DFT results

Within r²SCAN with semicore states, an O atom (bonded to 1 Ga and 2 Zn at 1.83 to 1.99 Å) in In-Ga-Zn oxide (amorphous, 1:1:2 metal atomic ratio) (pristine, quenched model 5) (remark: such values missed their lab check; a learned potential made the glass) is found to have a ¹⁷O C_Q of 5.33 MHz.

Within HSE06 on r²SCAN geometries, an O atom (of a hydroxyl; neighbours Zn at 2.05 Å (which has 5 O), Zn at 2.08 Å (5 O), In at 2.34 Å (5 O); H at 0.973 Å; 0.97 Å from the defect) at interstitial H (charge +1; as a hydroxyl; nearest metals Zn at 2.5 Å, Zn at 2.6 Å, In at 2.7 Å, Zn at 2.9 Å and Zn at 3.0 Å) in amorphous InGaZnO4 quenched at 3 K/ps (remark: such values missed their lab check; a learned potential made the glass) is found to have a ¹⁷O C_Q of -6.48 MHz and an EFG asymmetry parameter η of 0.56.